Calculated properties

Calculations on the gas-phase oxidative addition Rh(hfac)(CO) + SiH2Cl2 → RhH(SiHCl2)(hfac)(CO) (hfac: hexafluoroacetylacetonate) with ωB97X-D3(BJ) yield a 298 K reaction entropy at 1 bar of -178.2 J/(mol K) and a zero-point energy difference (products minus reactants) of 5.3 kJ/mol.
Calculations on the gas-phase ligand exchange YCl3 + SiH2I2 → YCl2I + SiH2ClI with ωB97X-D3(BJ) yield a 298 K reaction entropy at 1 bar of 12.7 J/(mol K) and a zero-point energy difference (products minus reactants) of 1.2 kJ/mol.